DFT results

Neutral interstitial cadmium in trigonal cesium scandium cadmium chloride (CsScCdCl6) (space group P312) (pure-element reservoirs, 27-atom supercell) was studied in r2SCAN+D3(BJ), where its E_f equals 1.2 eV. Within r2SCAN+D3(BJ), a (010)-oriented surface of orthorhombic lanthanum scandium oxide (La3ScO6) (space group Amm2) (d_slab = 4.7 Å) (remark: doubtful: the cell's symmetry or starting geometry may have kept it from a lower structure) is found to have a γ_surf of 2.2 J/m^2. Within DFT-r2SCAN, a neutral vacant indium site in monoclinic indium copper gallium oxide (InCuGa2O4) (space group C2/m) (32-site supercell) is found to have a density of states within about 0.4 eV of the Fermi energy of 0.095 states/eV per atom. Within PET-MAD-S 1.6 (machine-learned potential), triclinic indium gold arsenide (InAuAs2) (space group P-1) (remark: doubtful: it relaxed to a cell whose proportions differ from the given one's by over 8%) is found to have an atomic volume of 23 Å^3/atom. monoclinic GaBAl3N5 (space group Cm) was studied in DFT-PBEsol, where its static dielectric constant κ equals 21. Within r2SCAN+SOC, a (11-20)-oriented surface of trigonal Y-Au-Zn compound Y3AuZn2 (space group P-3m1) (d_slab = 7.5 Å) is found to have a workfunction of 3.6 eV. monoclinic Ti-Pd-Co compound Ti4PdCo (space group P2/m) was studied in OFR2, where its density of states within about 0.4 eV of the Fermi energy equals 0.829 states/eV per atom. A (100)-oriented surface of tetragonal strontium palladium nickel antimonide (SrPdNiSb2) (space group P4/nmm) (d_slab = 4.5 Å) was studied in DFT (LDA), where its workfunction equals 3.7 eV.